First-principles data

According to DFT (PBEsol), BiCa2O6Sc in R-3, #148 has a calculated smallest direct gap of 2.525 eV.